{"formula": "isolated Hf adatom at a close-packed step edge of Pt(100)", "xc": "DFT (PBEsol)", "remark": "the adatom is metastable, as it's lower once it enters or rearranges the surface", "adsorption energy difference between the foot of the step and the terrace (step minus terrace, negative if the step is favored) [eV]": -0.490}
{"formula": "single Zr adatom at an A step (with a square microfacet) of Ir(111)", "xc": "RPBE", "adsorption energy difference between the foot of the step and the terrace (step minus terrace, negative if the step is favored) [eV]": -1.232}
{"formula": "single Hf atom adsorbed at the B step edge (triangular microfacet) of Cu(111)", "xc": "RPBE", "remark": "the adatom is metastable, as it's lower once it enters or rearranges the surface", "adsorption energy difference between the foot of the step and the terrace (step minus terrace, negative if the step is favored) [eV]": -0.984}
{"formula": "a single Fe adatom at an A step (with a square microfacet) of Au(111)", "xc": "r²SCAN+rVV10", "remark": "the adatom is metastable, as it's lower once it enters or rearranges the surface", "adsorption energy difference between the foot of the step and the terrace (step minus terrace, negative if the step is favored) [eV]": -0.855}
{"formula": "isolated Ag adatom at a close-packed step edge of Al(100)", "xc": "r²SCAN+rVV10", "adsorption energy difference between the foot of the step and the terrace (step minus terrace, negative if the step is favored) [eV]": -0.196}
{"formula": "single Cr atom adsorbed at the B step edge (triangular microfacet) of Rh(111)", "xc": "r²SCAN+rVV10", "remark": "the slab's magnetism may be an artefact", "adsorption energy difference between the foot of the step and the terrace (step minus terrace, negative if the step is favored) [eV]": -0.725}
{"formula": "single Ta atom adsorbed at the B step edge (triangular microfacet) of Ru(0001)", "xc": "DFT (PBEsol)", "adsorption energy difference between the foot of the step and the terrace (step minus terrace, negative if the step is favored) [eV]": -0.851}